First-principles data

With mBJ, we obtain for Ag2GaAlO4 (C2/m) (at 10 GPa) a hole effective mass (harmonic mean over directions) of 1.259 m₀.